{"formula": "β-silicon nitride", "case": "nitrogen self-interstitial, q = +1, N site (3 × Si, 1.73 Å)", "xc": "r²SCAN", "Bader charge on a single N atom at 0.0 Å from the defect centre [e]": -0.89, "Bader charge on a single N atom at 1.2 Å from the defect centre [e]": -0.93, "Bader charge on a single Si atom at 1.8 Å from the defect centre [e]": 3.08, "Bader charge on a single Si atom at 1.9 Å from the defect centre [e]": 3.12, "Bader charge on a single N atom at 2.4 Å from the defect centre [e]": -2.31, "Bader charge on a single N atom at 2.6 Å from the defect centre [e]": -2.29}
{"formula": "bare Ru(0001)", "case": "N atom (in C5H16NSi2; bonded to H and 2 Si, and to Ru of the surface) of reacted SiMe3(NHSiMe3) (split into C5H16NSi2 (on Ru) and CH3 (on Ru)), coverage 0.99 per nm²", "xc": "r2SCAN on r2SCAN+rVV10 geometries", "remark": "other products may be lower", "net Bader charge of the nitrogen atom in the ground state [e]": -1.84, "final-state Bader charge of N, including the core-hole charge [e]": -1.57, "Bader electron gain ΔN of the adsorbate in response to core ionization (overestimates the transferred charge)": 0.65}
{"formula": "4H-silicon carbide", "sg": "P6_3mc", "case": "defect pair of a phosphorus atom occupying a silicon lattice site and a nitrogen atom occupying a carbon lattice site, 4H polytype, charge 0, on the C site with 4 Si at 1.88 to 1.90 Å and the Si site with 4 C at 1.88 to 1.89 Å, atom: N with 3 Si at 1.78 Å, part of the defect", "xc": "r²SCAN", "net Bader charge on N in the ground state [e]": -2.27}
{"formula": "α-cristobalite SiO2(101) slab with single (Q3) silanols at a coverage of 4.9 nm⁻²", "case": "N atom (in Cl2H2HfN; bonded to 2 H and Hf; accepting an H bond from O) of the adsorbed product of the step O-HfCl3* + NH3 → O-HfCl2(NH2)* + HCl (earlier: HfCl4 binds at O-H and loses Cl as HCl), coverage 0.61 × 10¹⁴ cm⁻²", "xc": "r2SCAN on r2SCAN+rVV10 geometries", "remark": "the product may have lower forms", "net Bader charge of the nitrogen atom in the ground state [e]": -1.41, "final-state Bader charge of N, including the core-hole charge [e]": -1.27, "Bader electron gain ΔN of the adsorbate in response to core ionization (overestimates the transferred charge)": 0.17}
{"formula": "wurtzite gallium nitride", "sg": "P6_3mc", "case": "gold atom occupying a gallium lattice site, charge state -2", "xc": "r²SCAN", "Bader charge on a single N atom at 2.2 Å from the defect centre [e]": -1.51, "average net Bader charge of 3 nitrogen atoms at a distance of 2.3 Å from the defect centre [e]": -1.54, "average net Bader charge of 3 gallium atoms at a distance of 3.1 Å from the defect centre [e]": 1.62, "average net Bader charge of 6 gallium atoms at a distance of 3.2 Å from the defect centre [e]": 1.62, "average net Bader charge of 2 gallium atoms at a distance of 3.3 Å from the defect centre [e]": 1.62}
{"formula": "clean (10-10) surface of AlN", "case": "surface N atom (bonded to 3 Al, and to Al of the adsorbate; level with the adsorbate-free surface's top heavy atom; one of 2 alike) beside intact adsorbed AlCl3, coverage 1.08 × 10¹⁴ cm⁻²", "xc": "r2SCAN on r2SCAN+rVV10 geometries", "remark": "at best metastable, as a reacted form is lower", "net Bader charge of the nitrogen atom in the ground state [e]": -2.38, "final-state Bader charge of N, including the core-hole charge [e]": -1.76}
{"formula": "clean (-111) face of ZrO2 in the monoclinic phase", "case": "N atom (bonded to 2 H and C, and to Zr of the surface; donating an H bond to O) of intact adsorbed aniline, coverage 0.75 × 10¹⁴ cm⁻²", "xc": "r2SCAN on r2SCAN+rVV10 geometries", "net Bader charge of the nitrogen atom in the ground state [e]": -1.30, "final-state Bader charge of N, including the core-hole charge [e]": -1.28, "Bader electron gain ΔN of the adsorbate in response to core ionization (overestimates the transferred charge)": 0.17}
{"formula": "bare a-InGaZnO4", "case": "N atom (bonded to 2 C and Ta, and to Ga of the surface) of intact adsorbed Ta(NMe2)5, coverage 0.86 × 10¹⁴ cm⁻²", "xc": "r2SCAN on r2SCAN+rVV10 geometries", "remark": "one small patch, and a learned potential made the glass; partly dissociated, with a bond stretched by over 18%; at best metastable, as a reacted form is lower; a bond of the surface opens", "net Bader charge of the nitrogen atom in the ground state [e]": -1.24, "final-state Bader charge of N, including the core-hole charge [e]": -1.18, "Bader electron gain ΔN of the adsorbate in response to core ionization (overestimates the transferred charge)": 0.26}